DFT results

With EAM (force field), we obtain for Mo (space group Fm-3m) an energy relative to the bcc structure of 153.9 meV/atom.
With MACE-MPA-0 (machine-learned potential), we obtain for hcp Cr an energy relative to the bcc structure of 430.8 meV/atom.